Computed values

gaseous GaCl2, name: gallium dichloride by ωB97X-D3(BJ) -> q$_{Hirshfeld}$(Ga) 0.41 e, net charge on each Cl atom from Hirshfeld population analysis -0.21 e, integrated spin density on the Ga atom (Hirshfeld partitioning) 0.70, Hirshfeld atomic spin population of each Cl 0.15
gaseous GaMe(CF3)⁺, singlet, cation of: methyl(trifluoromethyl)gallium by ωB97X-D3(BJ) -> q$_{Hirshfeld}$(Ga) 0.88 e, Hirshfeld fragment charge of the CH3 ligand 0.11 e, total Hirshfeld charge of the CF₃ fragment 0.01 e